## MoTi2SeTe5 (#8)
hybrid DFT (HSE06) results
density of states within about 0.4 eV of the Fermi level: 0.496 states/eV per atom

## GaY8Te4S3 (#166)
DFT (r2SCAN) results
lattice constant a: 8.239 Å
lattice constant c: 21.05 Å

## PdRh8 (#139)
PET-OMat-S (machine-learned potential) results
volume: 14 Å³/atom

## FeLaGe3(100) surface (#107), 8.6 Å slab
DFT (r2SCAN) results
spin polarisation near the Fermi level: -46.37 %
largest spin moment on one atom: 2.554 μB

## CoMn2Ge (#216), bismuth on the cobalt site (Bi(Co)), 1-in-8 replacement
DFT (r2SCAN) results
remark: doubtful: the run may have ended in a false, metastable or unconverged electronic or spin state
density of states within about 0.4 eV of the Fermi level: 0.548 states/eV per atom
spin polarisation near the Fermi level: -20.38 %
net spin moment of the cell: 60.52 μB
largest spin moment on one atom: 3.926 μB

## TlLaSeTe (#160)
HSE12s+SOC results
electron effective mass: 0.77 m_e

## Pd2TbGe2(100) surface (#139), 4.2 Å slab
DFT (PBEsol) results
work function: 4.4 eV

## Fe3Cr5(010) surface (#65), 7.9 Å slab
DFT (r2SCAN) results
remark: doubtful: the reference from which the result counts may be unsound
surface energy: 2.6 J/m2

## AuRhNb6 (#200), vanadium on the niobium site, 1-in-24 replacement
PET-OMat-S (machine-learned potential) results
substitution energy: 0.2 eV

## MgZn2S3 (Imm2)
hybrid DFT (HSE06) results
formation energy: -1.1 eV/atom

## Cu2HgGeSTe3 (Cm)
PET-MAD-S 1.6 (machine-learned potential) results
volume: 26 Å³/atom

## Cu2YMg(110) surface (#225), 7.0 Å slab
r2SCAN+D3(BJ)+SOC results
work function: 3.2 eV

## Ga2Cu2Ni2TiHf (#115), neutral hafnium-on-copper antisite (Hf(Cu)), 32-atom host supercell, chemical potentials taken from the elemental phases
DFT (PBEsol) results
formation energy: 1.5 eV

## ordered Hg0.5Zn0.5S(010) surface (#26), 20.7 Å slab
DFT (r2SCAN) results
surface energy: 0.3 J/m2

## BiInO4 (#65)
DFT (PBEsol) results
bulk modulus: 148 GPa

## Sn4AgMg5 (#123), neutral hydrogen in an interstitial position (H(i)), cell size N_atoms = 40
optB88-vdW results
density of states within about 0.4 eV of the Fermi level: 0.396 states/eV per atom